Simulation summary

1. Cl-terminated Si(001)-(2×1) under −3.0% biaxial strain, reaction GeH4(g) + Cl* → H* + GeH3Cl(g) (exchange with a surface group; the two bonds swap partners) at a surface Si atom, periodic surface cell, 2.22 nm²: ωB97M-V//r2SCAN+rVV10 with a CCSD(T) cluster correction (remark: not checked against measurements) E_ads before reaction (negative = bound) -0.16 eV, reaction energy ΔE, separated reactants → separated products 0.21 eV, product-complex energy relative to the separated reactants (products adsorbed, not yet desorbed) 0.32 eV
2. α-cristobalite SiO2(101) with 4.9 single silanols per nm², reaction O-H* + W(NtBu)2(NMe2)2 → O-W(NtBu)2(NMe2)* + HNMe2 (first ligand exchange), 1.63 nm² cell: ωB97M-V//r2SCAN+rVV10 (remark: not checked against measurements) E_ads before reaction (negative = bound) -1.17 eV, reaction energy ΔE, separated reactants → separated products -1.15 eV, overall reaction energy at the best site found, separated reactants to separated products -1.35 eV, product-complex energy relative to the separated reactants (products adsorbed, not yet desorbed) -1.80 eV, energy of desorption of the gaseous product 0.66 eV